| Compound | System | Theory | Remark | Final-state contribution to the Mo 3d core-level shift relative to the same atom without the defect [eV] |
|---|---|---|---|---|
| monolayer MoS2 capped with amorphous SiO2 | Mo atom (bonded to 5 S at 2.36 to 2.37 Å; 2.4 Å from the defect's centre; 2.9 Å into the monolayer MoS2 from the other interface) at an S vacancy (charge +1; spin moment 1 μB; 1.5 Å into the monolayer MoS2 from the interface) in a stack | PBEsol ΔSCF on HSE06+D3(BJ) geometries | atoms' shifts narrowly missed their lab check; one small model of the interface; includes a wider rearrangement of the stack; atoms move off their sites; includes a move of the unpaired electrons, which photoemission may not show | -0.19 |